DFT results

r2SCAN+rVV10 predicts that Re2MoTe6 (C2/m) (on the lattice of Ta2MoTe6) has a density of states within about 0.2 eV of the Fermi level of 0.802 states/eV per atom.
optB88-vdW predicts that Hf2Co7 (C2/m) has a density of states within about 0.2 eV of the Fermi level of 1.498 states/eV per atom, a spin polarisation near the Fermi level of -56.83 % and a largest spin moment on one atom of 1.144 μB.
r2SCAN+rVV10 predicts that hexagonal close-packed lutetium (under uniaxial strain of +1.5% in the [11-20] direction) has a density of states within about 0.2 eV of the Fermi level of 1.643 states/eV per atom and a mean Fermi velocity of 3.050 10⁵ m/s.
r2SCAN+SOC predicts that Ti2Se (P63/mmc) has a density of states within about 0.2 eV of the Fermi level of 0.660 states/eV per atom.